Simulation summary

formula  symmetry  method  energy of formation [eV/atom]
intermetallic Ta5Pd  C2/m, monoclinic  HSE06  -0.17